Computed values

Calculations on an unsupported (0001) nanosheet of 6 cation layers taken from the wurtzite polymorph of GaN (P6_3mc) ((2×2) surface cell, OH⁻ on the positive face and H⁺ on the negative face, 1 of each added per 35 Å²) with r²SCAN+rVV10 (remark: not checked against measurements; without spin, though a triplet is lower in r2SCAN+rVV10; it may have no barrier to the lower form; only metastable) yield a vertical distance from cation layer 1 to cation layer 2, counted from the surface with positive bound charge of 2.602 Å, a vertical distance from cation layer 2 to cation layer 3, counted from the surface with positive bound charge of 2.586 Å, a vertical distance from cation layer 3 to cation layer 4, counted from the surface with positive bound charge of 2.580 Å, a vertical distance from cation layer 4 to cation layer 5, counted from the surface with positive bound charge of 2.585 Å and a vertical distance from cation layer 5 to cation layer 6, counted from the surface with positive bound charge of 2.599 Å.